Compound & Space group & System & Functional & Remark & Result \\
\hline
Pb$_3$Cd$_2$Se$_5$ (lead cadmium selenide) & C2/m & -2% biaxial strain in the (001) plane & MACE-MPA-0 (machine-learned potential) & - & E$_{strained}$ − E$_{unstrained}$ 6.030 meV/atom; average in-plane stress (σ$_{xx}$ + σ$_{yy}$)/2 (tensile > 0) -1.786 GPa \\
CdInAlO$_4$ (cadmium indium aluminum oxide) & R3m & -1% uniaxial strain along [0001] & MACE-MPA-0 (machine-learned potential) & - & E$_{strained}$ − E$_{unstrained}$ 0.779 meV/atom; tension-positive uniaxial stress -1.965 GPa \\
CaGa4O7 & C2/c & -3% uniaxial strain along [001], other dimensions held & PET-MAD-S 1.6 (machine-learned potential) & - & E$_{strained}$ − E$_{unstrained}$ 7.675 meV/atom; tension-positive uniaxial stress -6.093 GPa \\
Hf$_3$Zr$_2$O$_{10}$ (hafnium zirconium oxide) & R-3m & +3% biaxial strain in the (10-10) plane & PET-OMat-S (machine-learned potential) & - & E$_{strained}$ − E$_{unstrained}$ 19.62 meV/atom; average in-plane stress (σ$_{xx}$ + σ$_{yy}$)/2 (tensile > 0) 9.255 GPa \\
Al3GaP4 & P-43m & +0.75% uniaxial strain along [001] & PBEsol & - & E$_{strained}$ − E$_{unstrained}$ 0.315 meV/atom; tension-positive uniaxial stress 0.657 GPa \\
Cu$_2$CdSnO$_4$ (copper cadmium tin oxide) & C2/m & +0.75% biaxial strain in the (001) plane & MACE-MPA-0 (machine-learned potential) & - & E$_{strained}$ − E$_{unstrained}$ 0.997 meV/atom; average in-plane stress (σ$_{xx}$ + σ$_{yy}$)/2 (tensile > 0) 1.441 GPa \\
magnetite (Fe3O4) & Fd-3m & +0.8% biaxial strain in the (001) plane & SevenNet-0 (machine-learned potential) & - & E$_{strained}$ − E$_{unstrained}$ 0.539 meV/atom; average in-plane stress (σ$_{xx}$ + σ$_{yy}$)/2 (tensile > 0) 0.959 GPa \\
InS (indium(II) sulfide) & - & two-dimensional crystal, +1.5% uniaxial strain along a shortest lattice vector & PET-OMAD-S (machine-learned potential) & - & E$_{strained}$ − E$_{unstrained}$ 0.975 meV/atom; uniaxial stress as force per unit width (positive for tension) 0.689 N/m \\
Hf$_2$Zr$_2$Si$_3$Ge & Pm & +1.2% biaxial strain in the (001) plane & PET-MAD-S 1.6 (machine-learned potential) & - & E$_{strained}$ − E$_{unstrained}$ 3.757 meV/atom; average in-plane stress (σ$_{xx}$ + σ$_{yy}$)/2 (tensile > 0) 2.744 GPa \\
InGaNAs & R3m & -1% biaxial strain in the (0001) plane & MACE-MPA-0 (machine-learned potential) & - & E$_{strained}$ − E$_{unstrained}$ 1.922 meV/atom; average in-plane stress (σ$_{xx}$ + σ$_{yy}$)/2 (tensile > 0) -1.585 GPa \\
GeSiC$_2$ & R3m & -0.5% biaxial strain in the (11-20) plane & GFN1-xTB (tight binding) & - & E$_{strained}$ − E$_{unstrained}$ 0.772 meV/atom; average in-plane stress (σ$_{xx}$ + σ$_{yy}$)/2 (tensile > 0) -2.119 GPa \\
W$_4$S$_5$Se$_3$ & P3m1 & -0.5% biaxial strain in the (0001) plane & PET-MAD-S 1.6+D3(BJ) (machine-learned potential) & - & E$_{strained}$ − E$_{unstrained}$ 0.857 meV/atom; average in-plane stress (σ$_{xx}$ + σ$_{yy}$)/2 (tensile > 0) -1.462 GPa \\
Nb$_2$VN$_3$ (niobium vanadium nitride) & C2/m & +3% biaxial strain in the (001) plane, other dimensions held & PET-OMat-S (machine-learned potential) & - & E$_{strained}$ − E$_{unstrained}$ 37.83 meV/atom; average in-plane stress (σ$_{xx}$ + σ$_{yy}$)/2 (tensile > 0) 18.36 GPa \\
IrCu & P-6m2 & -2.25% uniaxial strain along [1-100] & PET-MAD-S 1.6 (machine-learned potential) & - & E$_{strained}$ − E$_{unstrained}$ 7.136 meV/atom; tension-positive uniaxial stress -7.847 GPa \\
Sc$_2$Ge$_2$Se$_2$S$_3$ & P3m1 & +0.5% biaxial strain in the (0001) plane & r²SCAN+rVV10 & - & E$_{strained}$ − E$_{unstrained}$ 0.441 meV/atom; average in-plane stress (σ$_{xx}$ + σ$_{yy}$)/2 (tensile > 0) 0.647 GPa \\
In2Ga2Sb3P & R3m & +1.5% uniaxial strain along [11-20] & LDA & doubtful: it includes the strain energy of another functional's geometry & E$_{strained}$ − E$_{unstrained}$ 3.414 meV/atom \\